First-principles data

Formula  Space group  System  Theory  Remark  Result  experimental value
Au2Sn  No. 225  -  WC  -  density of states N(E) averaged over approximately EF ± 0.2 eV 0.373 states/eV per atom; average vF 11.63 10⁵ m/s  -
CrMnAl2  P4/mmm  -  GGA-PBEsol  -  density of states N(E) averaged over approximately EF ± 0.2 eV 0.909 states/eV per atom; average vF 2.609 10⁵ m/s; spin polarization ratio near the Fermi energy 22.52 %; Voigt–Reuss–Hill shear modulus 65.53 GPa; Hill Young's modulus EH 171.0 GPa; second-order elastic constant C11 261.5 GPa  -
WPd3  No. 123  -  DFT-LDA  -  density of states N(E) averaged over approximately EF ± 0.2 eV 0.799 states/eV per atom; average vF 4.600 10⁵ m/s  -
hexagonal Mn3Ge  No. 194  +0.75% uniaxial strain along [0001]  GGA-PBEsol  -  density of states N(E) averaged over approximately EF ± 0.2 eV 1.258 states/eV per atom; spin polarization ratio near the Fermi energy 50.57 %; highest spin magnetic moment among all atomic sites 1.483 μ_B; elastic strain energy 0.533 meV/atom; uniaxial stress (+ tensile, − compressive) 2.630 GPa  unstrained Mn3Ge (D0_19, P63/mmc): ordered moment = 2.4 μB (for Mn, 77 K, composition Mn3.4Ge)
InGa2BSb4  No. 160  -  MS1  -  density of states N(E) averaged over approximately EF ± 0.2 eV 0.065 states/eV per atom  -
WNb2Ge2Si4  No. 12  -  r²SCAN  -  density of states N(E) averaged over approximately EF ± 0.2 eV 0.255 states/eV per atom  -
Ta3Ag2  No. 139  -  GGA-PBEsol  -  density of states N(E) averaged over approximately EF ± 0.2 eV 0.590 states/eV per atom  -
Y2BiO2  No. 139  at 2.5 GPa  r²SCAN  -  density of states N(E) averaged over approximately EF ± 0.2 eV 0.116 states/eV per atom  -
CoNiIn2  P3m1  on the lattice of AgNiIn2  GGA-PBEsol  -  density of states N(E) averaged over approximately EF ± 0.2 eV 1.347 states/eV per atom; spin polarization ratio near the Fermi energy -66.63 %; highest spin magnetic moment among all atomic sites 1.632 μ_B  -
MnPt2Ga  Fm-3m  -  GGA-PBEsol  -  density of states N(E) averaged over approximately EF ± 0.2 eV 0.518 states/eV per atom; average vF 6.085 10⁵ m/s; spin polarization ratio near the Fermi energy -19.47 %; highest spin magnetic moment among all atomic sites 3.699 μ_B  -
CsCl-type CaHg  Pm-3m  -  GGA-PBEsol  -  density of states N(E) averaged over approximately EF ± 0.2 eV 0.557 states/eV per atom; average vF 7.881 10⁵ m/s; Voigt–Reuss–Hill shear modulus 23.38 GPa; Hill Young's modulus EH 59.31 GPa; second-order elastic constant C11 62.62 GPa; second-order elastic constant C12 32.64 GPa  -
Os3Ge  No. 221  -  GGA-PBEsol  -  density of states N(E) averaged over approximately EF ± 0.2 eV 1.656 states/eV per atom; average vF 2.952 10⁵ m/s; spin polarization ratio near the Fermi energy 1.21 %; highest spin magnetic moment among all atomic sites 0.193 μ_B  -
Mn6ZnSn  No. 6  at 4 GPa  HISS  doubtful: the cells may be in different spin or electronic states, so their differences needn't come from the stated change  density of states N(E) averaged over approximately EF ± 0.2 eV 0.309 states/eV per atom; spin polarization ratio near the Fermi energy 5.01 %; highest spin magnetic moment among all atomic sites 3.997 μ_B  -
manganese tetraboride  No. 58  -1.5% uniaxial strain along [001]  GGA-PBEsol  -  density of states N(E) averaged over approximately EF ± 0.2 eV 0.214 states/eV per atom; spin polarization ratio near the Fermi energy -5.22 %; highest spin magnetic moment among all atomic sites 0.531 μ_B; elastic strain energy 2.419 meV/atom; uniaxial stress (+ tensile, − compressive) -6.922 GPa  -
La2Ni2SnSiAs2  No. 99  -1% biaxial strain in the (001) plane  r2SCAN+SOC  -  density of states N(E) averaged over approximately EF ± 0.2 eV 0.553 states/eV per atom  -
W2RuNi  No. 123  -  r2SCAN-L  -  density of states N(E) averaged over approximately EF ± 0.2 eV 0.558 states/eV per atom; average vF 4.851 10⁵ m/s  -
Mg2Cu  No. 225  -  HSE  -  density of states N(E) averaged over approximately EF ± 0.2 eV 0.390 states/eV per atom; average vF 11.66 10⁵ m/s  -
SiPd2  I4/mmm  +2.25% shear strain between [100] and [001]  WC  -  density of states N(E) averaged over approximately EF ± 0.2 eV 0.354 states/eV per atom; elastic strain energy 1.609 meV/atom; τ_shear 1.633 GPa  -
Ag2B  No. 194  -  r2SCAN-L  -  density of states N(E) averaged over approximately EF ± 0.2 eV 0.381 states/eV per atom  -
CrSn2  P6222  +1.5% biaxial strain in the (0001) plane  v2-sregTM  -  density of states N(E) averaged over approximately EF ± 0.2 eV 0.633 states/eV per atom; spin polarization ratio near the Fermi energy 0.93 %; highest spin magnetic moment among all atomic sites 2.984 μ_B  -
MoCo5  Cmmm  -  GGA-PBEsol  -  density of states N(E) averaged over approximately EF ± 0.2 eV 1.309 states/eV per atom; spin polarization ratio near the Fermi energy -24.24 %; highest spin magnetic moment among all atomic sites 1.158 μ_B  -
CaLaPd2As2  No. 164  -0.75% biaxial strain in the (0001) plane  GGA-PBEsol  -  density of states N(E) averaged over approximately EF ± 0.2 eV 0.277 states/eV per atom; elastic strain energy 1.882 meV/atom; average in-plane stress (σxx + σyy)/2 (tensile > 0) -1.928 GPa  -
TiMnTe4  No. 12  at 8 GPa  optB88-vdW  -  density of states N(E) averaged over approximately EF ± 0.2 eV 0.542 states/eV per atom; spin polarization ratio near the Fermi energy 17.45 %; highest spin magnetic moment among all atomic sites 2.965 μ_B  -
W3Co2Cu3  No. 189  -  MS1  -  density of states N(E) averaged over approximately EF ± 0.2 eV 0.892 states/eV per atom  -
Ti2NbMn3  No. 123  -1.5% uniaxial strain along [001]  DFT-LDA  -  density of states N(E) averaged over approximately EF ± 0.2 eV 0.831 states/eV per atom; elastic strain energy 3.318 meV/atom; uniaxial stress (+ tensile, − compressive) -5.350 GPa  -
Rb4IrS4  No. 12  -  optB88-vdW  not the ground state  density of states N(E) averaged over approximately EF ± 0.2 eV 0.446 states/eV per atom; spin polarization ratio near the Fermi energy -81.92 %; highest spin magnetic moment among all atomic sites 1.351 μ_B  -
rutile MoO2  P42/mnm  +0.75% biaxial strain in the (110) plane  r²SCAN  -  density of states N(E) averaged over approximately EF ± 0.2 eV 0.203 states/eV per atom; spin polarization ratio near the Fermi energy 100 %; highest spin magnetic moment among all atomic sites 1.396 μ_B; elastic strain energy 2.455 meV/atom; average in-plane stress (σxx + σyy)/2 (tensile > 0) 4.542 GPa  -
RuSb  No. 62  +2.4% biaxial strain in the (010) plane, other dimensions held  revTPSS  -  density of states N(E) averaged over approximately EF ± 0.2 eV 0.941 states/eV per atom  -
YbAu3B2  P6/mmm  -  MS2  -  density of states N(E) averaged over approximately EF ± 0.2 eV 0.409 states/eV per atom  -
In3BN2As2  Pmm2  -  LAK  -  density of states N(E) averaged over approximately EF ± 0.2 eV 0.391 states/eV per atom  -
CrMn2Pt  Fm-3m  -  GGA-PBEsol  doubtful  density of states N(E) averaged over approximately EF ± 0.2 eV 1.023 states/eV per atom; average vF 2.248 10⁵ m/s; spin polarization ratio near the Fermi energy 27.66 %; Voigt–Reuss–Hill shear modulus 51.27 GPa; Hill Young's modulus EH 137.1 GPa; second-order elastic constant C11 161.9 GPa  -
Zr3W  No. 71  -  TPSS  -  density of states N(E) averaged over approximately EF ± 0.2 eV 1.079 states/eV per atom; average vF 3.628 10⁵ m/s  -